Calculated properties

Calculations on AlCl₂I(a) → AlClI(a) + Cl(a) on the Al-terminated (110) face of Al₃Ti with r²SCAN+rVV10//rev-vdW-DF2 (remark: the same calculation in rev-vdW-DF2 missed its lab check) yield an activation barrier from the adsorbed reactant of 0.23 eV and an energy of the transition state relative to the gas-phase reactant of -2.03 eV.
With HSE, we obtain for Mo on S's site beside a vacancy of S across the layer in free-standing monolayer 2H-MoS2 (remark: the spin is unsure; may be a broken-symmetry spin state; such sites, shapes and spins missed their lab check) a net spin moment (charge -1) of 1 μB.